First-principles data

optB88-vdW//r2SCAN+rVV10 run on a-HfO2 with a surface OH coverage of 6.7 per nm², reaction C2H5* + H2O → C2H6O + H* at a full inhibitor layer of iodoethane (bound by EtI → C2H5* + I*; 1.7 per nm²), 1.19 nm² cell (remark: r2SCAN+rVV10 missed its lab check on layers' densities and losses; one patch of a glass that a learned potential made; other bonds change too) finished: overall energy change of reaction from isolated reactants to isolated products = 0.27 eV, byproduct desorption energy, E_des = 1.02 eV
transition-state theory on optB88-vdW//r2SCAN+rVV10 run on TiN (100), bare, MoCl5 adsorbed on a full inhibitor layer of diethyl disulfide (bound by Et2S2 → 2 C2H5S*; 2.8 per nm²), less one molecule per cell,, 1.78 nm² cell (remark: not checked against measurements; the adsorbed precursor is ionized, so this holds only at about one per cell; with estimated vibrations) finished: Arrhenius activation energy of molecular desorption at 400 °C = 1.63 eV, common logarithm of k_des in s⁻¹ for the molecularly adsorbed species leaving intact at 250 °C = 1.2, common logarithm of k_des in s⁻¹ for the molecularly adsorbed species leaving intact at 400 °C = 4.7, common logarithm of k_des in s⁻¹ for the molecularly adsorbed species leaving intact at 550 °C = 6.9
optB88-vdW//r2SCAN+rVV10 run on SiOCH model surface of methylated a-SiO2 (2.8 Si-CH3/nm², 1.4 OH/nm²), reaction [C9H17N2]* + Ru(tmm)(CO)3 → [C9H17N2]Ru(tmm)(CO)2* + CO (Ru(tmm)(CO)3 = tricarbonyl(trimethylenemethane)ruthenium) at a full inhibitor layer of 1,3-diisopropylimidazol-2-ylidene (bound by IiPr + H* → C9H17N2*; 0.7 per nm²), 1.45 nm² cell (remark: not checked against measurements; a product has no bond to the surface, and might desorb; one patch of a glass that a learned potential made; the slab may have a lower form) finished: reaction energy to the adsorbed products, relative to the separated reactants = 1.43 eV